Calculated properties

| compound | symmetry | system | functional | remark | midgap formation energy [eV] |
|---|---|---|---|---|---|
| corundum-type gallium sesquioxide | - | Liᵢ center, optimal growth conditions for forming the defect | r²SCAN with HSE06 band edges | - | 0.76 |
| HgZnS₂ | Cm, #8 | V_Hg center, 2a site at x = 0, y = 0, z = 0, growth conditions giving the lowest defect formation energy | r²SCAN with HSE06 band edges | further charges may be stable | 1.49 |
| barium hydroxide bromide | Pnma, #62 | N_O center, optimal growth conditions for forming the defect | r²SCAN with HSE06 band edges | - | 3.33 |
| o'-phosphoric anhydride | Pnma, #62 | Cuᵢ center, optimal growth conditions for forming the defect | r²SCAN+rVV10 with HSE06 band edges | further charges may be stable | 1.79 |
| MgZn2N2 | P-3m1 | Li on Zn's site, in equilibrium with the phases into which the crystal would decompose | r²SCAN with HSE06 band edges | - | 0.62 |
| Be₂SnGeAs₄ | I-4, #82 | Hᵢ center, optimal growth conditions for forming the defect | r²SCAN with HSE06 band edges | - | 2.01 |
| Ga27As26N | P1 | interstitial N, in the growth that favours it most | r²SCAN with HSE06 band edges | - | 2.81 |
| AgCd₂InS₄ | I-42m, #121 | V_Cd center, optimal growth conditions for forming the defect | r²SCAN+rVV10 with HSE06 band edges | further charges may be stable | 1.96 |